With DFT-PBEsol, we obtain for BaAl5 (space group P6/mmm) a ΔEf of -0.16 eV/atom.
With optB88-vdW, we obtain for S2Sb4Se (space group R-3m) a ΔEf of -0.17 eV/atom.
With DFT-r2SCAN, we obtain for HfIrZn (space group Pnma) a ΔEf of -0.74 eV/atom.
Calculations on GeSe3Si (space group P2_1/c) with HSE06+D3 yield a ΔEf of -0.28 eV/atom.
Calculations on Al3V2 (space group C2/m) with DFT-r2SCAN yield a ΔEf of -0.28 eV/atom.
Calculations on CLa3Sn (space group Pm-3m) with DFT-r2SCAN yield a ΔEf of -0.62 eV/atom.
Calculations on HfN7Ti6 (space group R-3) with DFT-r2SCAN yield a ΔEf of -1.92 eV/atom.
With DFT-HSE06, we obtain for BeP4Si2Zn (space group I-4) a ΔEf of -0.41 eV/atom.